Simulation summary

According to r2SCAN meta-GGA, a substitutional Au impurity at the Cu site (Au_Cu) in Al4CuNi3 (space group Pmmm) (site fraction 1/4) has a mean density of states in a window of roughly ±0.4 eV centred on E_F of 0.331 states/eV per atom. According to TM, La3Ir2 (space group R-3) has a mean density of states in a window of roughly ±0.4 eV centred on E_F of 0.799 states/eV per atom. According to DFT (PBEsol), a neutral Ga-on-Cu antisite defect (Ga_Cu) (next to 7 Cu, 4 Ga and 1 Ge) in Cu4GaGe (space group C2/m) (24-site supercell) has a mean density of states in a window of roughly ±0.4 eV centred on E_F of 0.227 states/eV per atom. According to DFT (PBEsol), Fe3MnNi4 (space group I4/mmm) has a mean density of states in a window of roughly ±0.4 eV centred on E_F of 1.097 states/eV per atom, a spin polarization near E_F of 6.33 %, a maximum site-projected spin moment of 2.550 μB, a MCA energy (positive for easy-axis anisotropy) of 0.055 meV atom⁻¹, a MCA energy density (+ easy axis, − easy plane) of 0.815 MJ/m³ and an orbital magnetic moment μ_L of the most magnetic species of 0.017 μB. According to r2SCAN+SOC, a substitutional Ta impurity at the In site (Ta_In) in InNb3 (space group Pm-3n) (site fraction 1/8) has a mean density of states in a window of roughly ±0.4 eV centred on E_F of 1.117 states/eV per atom. According to HSE06 hybrid DFT, Al2AsGa2N3 (space group P1) has a mean density of states in a window of roughly ±0.4 eV centred on E_F of 0.031 states/eV per atom. According to TASK, a substitutional Ir impurity at the Nb site (Ir_Nb) (6-fold site) in Nb3Si2 (space group P4/mbm) (16.7% Ir doping) (remark: doubtful: the average over energy may be far from the value at the Fermi level itself, and can even change the other way) has a mean density of states in a window of roughly ±0.4 eV centred on E_F of 0.545 states/eV per atom. According to DFT (PBEsol), Co4FeIr (space group Pmmm) (remark: not the ground state) has a mean density of states in a window of roughly ±0.4 eV centred on E_F of 1.408 states/eV per atom, a spin polarization near E_F of -18.38 % and a maximum site-projected spin moment of 2.558 μB.